Computed values

tantalum cobalt boride (TaCo<sub>3</sub>B<sub>2</sub>) (space group P6/mmm, No. 191) by LDA → N(E) within ~0.2 eV of E<sub>F</sub> 0.482 states/eV per atom
L10 RhV by r²SCAN → N(E) within ~0.2 eV of E<sub>F</sub> 1.046 states/eV per atom, mean Fermi speed 4.511 10⁵ m/s, VRH shear modulus G 98.12 GPa, Hill-averaged Young's modulus 260.8 GPa, elastic stiffness coefficient c<sub>11</sub> 435.7 GPa, elastic stiffness coefficient c<sub>12</sub> 127.7 GPa
bismuth-IV, under uniaxial strain of +3% in the [001] direction by r²SCAN (remark: doubtful) → N(E) within ~0.2 eV of E<sub>F</sub> 0.559 states/eV per atom
Rh2NiCu2Al5 (space group Cm) by HSE06 → N(E) within ~0.2 eV of E<sub>F</sub> 0.319 states/eV per atom